Simulation summary

r²SCAN run on gallium zinc oxide (amorphous, 1 Ga per 2 Zn), Zn atom (bonded to 4 O; 3.81 Å from the defect) at an O vacancy holding two H (charge 0; as two H on metals; the missing O was bonded to 2 Ga and 1 Zn; nearest metals Zn at 1.7 Å, Ga at 2.3 Å, Ga at 2.3 Å, Zn at 3.4 Å and Ga at 3.4 Å) (remark: not checked against measurements; a learned potential made the glass; with the core hole its sign may differ) finished: initial-state chemical shift of the Zn 1s binding energy from its mean in the defect-free film = 0.10 eV, initial-state zinc 1s core-electron binding energy minus that of the same atom without the defect = 0.03 eV
r²SCAN run on amorphous In-Zn oxide (In:Zn = 1:3), Zn atom (bonded to 4 O; 3.62 Å from the defect) at an O vacancy (charge +2; the missing O was bonded to 4 Zn; nearest metals Zn at 1.5 Å, Zn at 1.9 Å, Zn at 2.8 Å, Zn at 2.9 Å and Zn at 3.0 Å) (remark: not checked against measurements; a learned potential made the glass; includes a lasting rearrangement of the glass; without the cell's charged background, about 0.2 eV higher per unit of positive charge; with the core hole its sign may differ) finished: initial-state chemical shift of the Zn 1s binding energy from its mean in the defect-free film = -0.18 eV, initial-state zinc 1s core-electron binding energy minus that of the same atom without the defect = 0.02 eV
r²SCAN run on amorphous InGaZnO4 generated with a cooling rate of 270 K/ps, Zn atom (bonded to 4 O; to 5 O without the defect; 1.73 Å from the defect) at an O vacancy with one H 4.0 Å away (charge -1; as H on metal; the missing O was bonded to 2 In and 1 Ga; the metals nearest to the vacant site are Zn at 1.7 Å, In at 2.0 Å, In at 2.5 Å, Zn at 3.0 Å and Ga at 3.5 Å) (remark: not checked against measurements; a learned potential made the glass; it may ionize in a larger cell; metals trap two of the electrons, and in HSE06 such forms are almost never as stable as charge +1; without the cell's charged background, about 0.2 eV higher per unit of positive charge; with the core hole its sign may differ) finished: initial-state chemical shift of the Zn 1s binding energy from its mean in the defect-free film = 0.43 eV, initial-state zinc 1s core-electron binding energy minus that of the same atom without the defect = 0.80 eV
r²SCAN run on amorphous indium gallium zinc oxide with an atomic ratio of In:Ga:Zn = 1:3:6, Zn atom (bonded to 4 O; 2.51 Å from the defect) at an O vacancy (charge +2; the missing O was bonded to 1 Ga and 3 Zn; nearest metals Zn at 2.2 Å, Ga at 2.3 Å, Zn at 2.5 Å, Zn at 2.6 Å and Ga at 3.1 Å) (remark: not checked against measurements; a learned potential made the glass; includes a lasting rearrangement of the glass; without the cell's charged background, about 0.2 eV higher per unit of positive charge; with the core hole its sign may differ) finished: initial-state chemical shift of the Zn 1s binding energy from its mean in the defect-free film = -0.01 eV, initial-state zinc 1s core-electron binding energy minus that of the same atom without the defect = -0.05 eV
r²SCAN run on gallium zinc oxide (amorphous, 1 Ga per 1 Zn), Zn atom (bonded to 5 O; 2.66 Å from the defect) at an O vacancy holding two H (charge 0; as two H on metals; the missing O was bonded to 2 Ga and 1 Zn; nearest metals Ga at 1.8 Å, Ga at 1.9 Å, Zn at 2.4 Å, Zn at 2.6 Å and Ga at 3.4 Å) (remark: not checked against measurements; a learned potential made the glass; includes a lasting rearrangement of the glass; with the core hole its sign may differ) finished: initial-state chemical shift of the Zn 1s binding energy from its mean in the defect-free film = 0.03 eV, initial-state zinc 1s core-electron binding energy minus that of the same atom without the defect = 0.15 eV
r²SCAN run on amorphous indium gallium zinc oxide with an atomic ratio of In:Ga:Zn = 1:1:4, Zn atom (bonded to 4 O; 2.68 Å from the defect) at an O vacancy with one H 3.6 Å away (charge -1; as H on metal; the missing O was bonded to 2 In and 2 Zn; the metals nearest to the vacant site are In at 1.8 Å, In at 2.1 Å, Zn at 2.3 Å, Zn at 2.4 Å and In at 3.5 Å) (remark: not checked against measurements; a learned potential made the glass; it may ionize in a larger cell; metals trap two of the electrons, and in HSE06 such forms are almost never as stable as charge +1; without the cell's charged background, about 0.2 eV higher per unit of positive charge; with the core hole its sign may differ) finished: initial-state chemical shift of the Zn 1s binding energy from its mean in the defect-free film = -0.15 eV, initial-state zinc 1s core-electron binding energy minus that of the same atom without the defect = -0.09 eV
r²SCAN run on indium zinc oxide (amorphous, 1 In per 2 Zn), Zn atom (bonded to 5 O; 2.42 Å from the defect) at interstitial H (charge -1; as a hydroxyl; nearest metals Zn at 2.4 Å, Zn at 2.4 Å, Zn at 2.4 Å, Zn at 2.4 Å and In at 2.5 Å) (remark: not checked against measurements; a learned potential made the glass; it may ionize in a larger cell; metals trap two of the electrons, and in HSE06 such forms are almost never as stable as charge +1; without the cell's charged background, about 0.2 eV higher per unit of positive charge; with the core hole its sign may differ) finished: initial-state chemical shift of the Zn 1s binding energy from its mean in the defect-free film = -0.53 eV, initial-state zinc 1s core-electron binding energy minus that of the same atom without the defect = 0.03 eV
r²SCAN run on indium zinc oxide (amorphous, 1 In per 5 Zn), Zn atom (with a share of the trapped electrons; neighbours O at 2.01, 2.01 and 2.04 Å; nearest metal Zn at 2.60 Å; 1.99 Å from the defect) at an O vacancy (charge 0; the missing O was bonded to 1 In and 3 Zn; nearest metals Zn at 1.7 Å, Zn at 1.9 Å, Zn at 2.0 Å, In at 2.6 Å and Zn at 3.1 Å) (remark: not checked against measurements; a learned potential made the glass; it may ionize in a larger cell; with the core hole its sign may differ) finished: initial-state chemical shift of the Zn 1s binding energy from its mean in the defect-free film = 0.44 eV, initial-state zinc 1s core-electron binding energy minus that of the same atom without the defect = 0.48 eV
r²SCAN run on amorphous indium gallium zinc oxide with an atomic ratio of In:Ga:Zn = 2:1:2, Zn atom (neighbours O at 1.87, 1.94 and 2.01 Å; H at 1.62 Å; nearest metal Zn at 2.70 Å; 1.62 Å from the defect) at an O vacancy holding two H (charge 0; as two H on metals; the missing O was bonded to 2 In and 1 Zn; nearest metals Zn at 2.0 Å, In at 2.1 Å, Zn at 2.9 Å, In at 3.1 Å and Zn at 3.4 Å) (remark: not checked against measurements; a learned potential made the glass; includes a lasting rearrangement of the glass; with the core hole its sign may differ) finished: initial-state chemical shift of the Zn 1s binding energy from its mean in the defect-free film = 0.33 eV, initial-state zinc 1s core-electron binding energy minus that of the same atom without the defect = 0.31 eV
r²SCAN run on amorphous indium gallium zinc oxide with an atomic ratio of In:Ga:Zn = 2:1:3, Zn atom (bonded to 4 O; 3.26 Å from the defect) at an O vacancy holding one H (charge -1; as H on metal; the missing O was bonded to 2 In and 2 Zn; nearest metals In at 1.4 Å, In at 2.3 Å, Zn at 2.4 Å, Zn at 3.1 Å and Zn at 3.1 Å) (remark: not checked against measurements; a learned potential made the glass; it may ionize in a larger cell; metals trap two of the electrons, and in HSE06 such forms are almost never as stable as charge +1; without the cell's charged background, about 0.2 eV higher per unit of positive charge; with the core hole its sign may differ) finished: initial-state chemical shift of the Zn 1s binding energy from its mean in the defect-free film = 0.17 eV, initial-state zinc 1s core-electron binding energy minus that of the same atom without the defect = -0.06 eV